Simulation summary

crystal; space group; functional; result
Nb1 Sn2 Ti5; #139; DFT (r2SCAN); "electrons per atom (filled shells, Ti 3d) 2.9; band centre from the Fermi level (filled shells, Ti 3d) -1.33 eV; electrons per atom (filled shells, Nb 4d) 4.6; band centre from the Fermi level (filled shells, Nb 4d) -1.47 eV; electrons per atom (filled shells, Sn 5s) 1.3; band centre from the Fermi level (filled shells, Sn 5s) -8.35 eV"
Ni1 Sc6 Se2; #189; DFT (r2SCAN); "unscreened plasma energy of free electrons 2.22 eV; least unscreened plasma energy over polarisations 1.39 eV; lowest plasmon 10.03 eV; plasmonic quality −ε1/ε2 at 633 nm 0.07; sunlight absorbed by an opaque piece 48 %; daylight through a 10 nm film 34 %"